Q: What does vdW-DF2 give for tris(N,N'-diisopropylformamidinato)indium adsorbed on bare Cu(111) (0.67 intact molecules per nm²) (remark: the same calculation in r2SCAN+rVV10 missed its lab check)?
A: The adsorption energy (negative if bound) is -0.93 eV.

Task: estimate the r2SCAN ΔSCF on HSE06 geometries result for a Si atom (bonded to 3 O at 1.63 to 1.64 Å and 1 Si at 2.43 Å; 1.4 Å into the amorphous SiO2 from the interface) in a stack of compressively strained SiO2/Si(001) (1.5% biaxial) (remark: atoms' shifts narrowly missed their lab check; one small model of the interface; the frozen core made Si's shifts 12% too large in test molecules; includes this model's interface dipole).
Answer: Si 2p core-electron binding energy shift (ΔCEBE), with the average inside the silicon set to zero 3.17 eV

Task: estimate the rev-vdW-DF2 result for the reaction CH3NC* + O* → CH2NC* + OH* on Mo(111).
Answer: C-H bond length in the transition state (breaking bond) 1.41 Å, d(H–O) at the transition state for the incipient bond 1.24 Å, absolute value of the transition-state imaginary frequency, frozen slab 1389 cm^-1, Q_ads^TS (Bader, net) -2.28 e and ZPVE correction to the forward barrier height -0.14 eV

Task: estimate the r2SCAN+rVV10 result for Gd-substituted Pbca ZrO2 (antipolar orthorhombic), Gd/(all cations) = 6.25%, compensating O vacancy site fraction = 1.56% (epitaxial constraint: polar phase (001), biaxial strain -3%, orientation of lowest energy for this phase, 1 SQS, Zr30Gd2O63).
Answer: effective coordination number (ECN) of Gd 6.4, mean bond length at Gd sites 2.286 Å, effective coordination number (ECN) of Zr 6.7, mean bond length at Zr sites 2.140 Å, effective coordination number (ECN) of O 3.4 and mean bond length at O sites 2.143 Å

Q: What does DFT (PBEsol) give for wurtzite AlN alloyed with Mg and V at 4.17% and 2.08% of the cation sites, respectively (unstressed, one Al45Mg2VN48 SQS, uniform polarity inversion across the flat-layer hexagonal state) (remark: not checked against measurements)?
A: The polarisation switching barrier is 164.6 meV per formula unit, the energy of the switched state relative to the initial state, with the dopant sites unchanged is 0.8 meV per formula unit and the half the switched polarization along c is 132.3 μC/cm2.

Q: What does PBE0-D3(BJ)//ωB97X-D3(BJ) give for the product complex of the gas-phase ligand exchange BCl3 + Al(C2H5)3 → BCl2CH2CH3 + Al(C2H5)2Cl (singlet) (remark: not checked against measurements)?
A: The H(298 K) − ΣH(free reactants, 298 K) is -179.2 kJ mol⁻¹.

Q: What does ωB97X-D3(BJ) give for the gas-phase insertion MoH2Cp2 + SiF2 → MoH(SiHF2)Cp2?
A: The internuclear distance R(Mo-H) of the ruptured bond in the reaction product is 3.38 Å, the Mayer bond order of the broken Mo-H bond in the product is 0.02, the newly formed Mo–Si bond distance in the product is 2.44 Å, the MBO of the newly formed Mo–Si bond in the product is 0.92, the newly formed Si–H bond distance in the product is 1.49 Å and the MBO of the newly formed Si–H bond in the product is 0.91.

Task: estimate the LAK result for ReGe2 (C2/m, no. 12) (r²SCAN geometry, b < c < a setting).
Answer: average Fermi velocity 2.63 ×10⁵ m/s

Q: What does PBE0-D3(BJ)//ωB97X-D3(BJ) give for the reaction Ir(CO)4(g) + e⁻ → Ir(CO)3⁻(g) + CO⁺(g) + e⁻ (remark: not checked against measurements)?
A: The thermochemical onset at 0 K is 12.96 eV.

Task: estimate the ωB97M(2)//PBE0-D3(BJ) result for the gas-phase reaction Co(acac)3 + H2O → Co(OH)(acac)2 + Hacac (acac: acetylacetonato) (remark: not checked against measurements; a ground state's spin is unsure).
Answer: ΔH_298K for the reaction 162.0 kJ mol⁻¹

Q: What does ωB97X-D3(BJ) give for gaseous SnH3(OSiMe3)⁺ (doublet, cation of: trihydrido(trimethylsiloxo)tin)?
A: The E_ZPE is 3.648 eV.

Q: What does r2SCAN molecular dynamics give for the recoil ejection of SiF from the surface of Si(100)-(2×1), with one F on each dimer atom (kick along the outward normal to the group SiF as a whole, which has 3 Si-Si bonds to the surface and whose Si lies 1.51 Å below the highest atom, 1.18 nm² cell at 0 K, one trajectory after a recoil of 8.553 eV)?
A: The maximum atomic displacement in the slab as the SiF clears the surface is 1.26 Å.